Calculated properties

When Ti$_8$Mo$_4$CN$_3$ (space group P-3m1) (pressurized to 8 GPa) is calculated with MACE-MPA-0 (machine-learned potential), the volume is 13 Å³ per atom.